DFT results

C<sub>18</sub>H<sub>20</sub>N<sub>4</sub>NiO<sub>6</sub> (P-1, No. 2) by r2SCAN+rVV10 => distance to the convex hull 132 meV per atom, cohesive energy 4.98 eV per atom, theoretical density 1.73 g cm⁻³
C<sub>28</sub>H<sub>24</sub>Co<sub>2</sub>N<sub>6</sub>O<sub>12</sub> (P-1, No. 2) by r2SCAN+rVV10 shifted to the HSE06 gap => refractive index n (λ → ∞) 1.78, high-frequency relative permittivity 3.15, refractive index at 589 nm 1.82, Δn (long-wavelength limit) 0.241, Δn(589 nm) 0.266, V-number 23
C<sub>18</sub>H<sub>17</sub>N<sub>3</sub>OS (P-1, No. 2) by r2SCAN+rVV10 => theoretical minimum direct band gap 2.97 eV
SrCo2Br6 (C2/c) by r2SCAN+U+rVV10 => magnetization M 0.00 Bohr magnetons per atom